Task: estimate the r2SCAN+SOC result for Co5 Fe1 Ni2 [I4/mmm].
Answer: local orbital moment on Fe for spin quantisation along the c axis 0.051 μB and mL(Fe) with spins along the a direction 0.056 μB

Q: What does r2SCAN+SOC give for Mn1 Ni1 Ru1 Zn1 [P4mm]?
A: The local orbital moment on Ru for spin quantisation along the c axis is 0.087 μB, the mL(Mn) with spins along the a direction is 0.020 μB and the mL(Ru) with spins along the a direction is 0.054 μB.

Task: estimate the r2SCAN+SOC result for Co3 Y1 Zn2 [P6/mmm].
Answer: local orbital moment on Y for spin quantisation along the c axis -0.008 μB, local orbital moment on Zn for spin quantisation along the c axis 0.001 μB, mL(Y) with spins along the a direction -0.015 μB and mL(Zn) with spins along the a direction -0.002 μB

Q: What does r2SCAN+SOC give for RbGeVTe3 [P21/m]?
A: The V orbital moment for magnetization along [−0.04 0 1] is -0.004 μB.

Task: estimate the r2SCAN+SOC result for Co1 O5 Sr3 [I4/mcm].
Answer: local orbital moment on Co for spin quantisation along the c axis 0.042 μB and mL(Co) with spins along the a direction 0.037 μB

Task: estimate the r2SCAN+SOC result for HfMo2Fe9 [R-3m].
Answer: local orbital moment on Hf for spin quantisation along the c axis -0.033 μB, local orbital moment on Mo for spin quantisation along the c axis 0.005 μB, mL(Hf) with spins along the a direction -0.032 μB and mL(Mo) with spins along the a direction 0.007 μB

Task: estimate the r2SCAN+SOC result for Co1 Hf2 P2 [P63/mmc].
Answer: mL(Co) with spins along the a direction 0.068 μB

Q: What does r2SCAN+SOC give for Co1 Ge1 Pt2 [Fmmm]?
A: The Ge orbital magnetic moment (spin quantization axis along b) is 0.004 μB and the mL(Co) with spins along the a direction is 0.034 μB.

Task: estimate the r2SCAN+SOC result for Fe8 Hf1 Mo3 [P3m1].
Answer: mL(Hf) with spins along the a direction -0.017 μB

Q: What does r2SCAN+SOC give for Ir1 O6 Ra2 Zn1 [Fm-3m]?
A: The local orbital moment on Ir for spin quantisation along the c axis is -0.009 μB, the local orbital moment on O for spin quantisation along the c axis is 0.013 μB, the mL(Ir) with spins along the a direction is -0.004 μB and the mL(O) with spins along the a direction is 0.012 μB.

Q: What does r2SCAN+SOC give for Fe2 Y3 [P4/mbm]?
A: The local orbital moment on Fe for spin quantisation along the c axis is 0.057 μB and the mL(Fe) with spins along the a direction is 0.056 μB.

Q: What does r2SCAN+SOC give for Ag1 Fe1 Pt4 [P4/mmm]?
A: The local orbital moment on Fe for spin quantisation along the c axis is 0.069 μB and the mL(Fe) with spins along the a direction is 0.071 μB.

Task: estimate the r2SCAN+SOC result for Mn1 N3 Sr3 [P63/m].
Answer: mL(Mn) with spins along the a direction 0.001 μB

Q: What does r2SCAN+SOC give for EuGa2As2O7 [R32]?
A: The local orbital moment on Eu for spin quantisation along the c axis is -0.015 μB and the mL(Eu) with spins along the a direction is -0.010 μB.

Q: What does r2SCAN+SOC give for Br8 Hg3 Mn1 [R-3m]?
A: The mL(Mn) with spins along the a direction is 0.013 μB and the Mn orbital moment for magnetization along [0.50 1 −0.14] is 0.013 μB.

Task: estimate the r2SCAN+SOC result for B1 Fe1 Ni2 [Pnma].
Answer: Fe orbital magnetic moment (spin quantization axis along b) 0.051 μB, local orbital moment on Fe for spin quantisation along the c axis 0.057 μB and local orbital moment on Ni for spin quantisation along the c axis 0.017 μB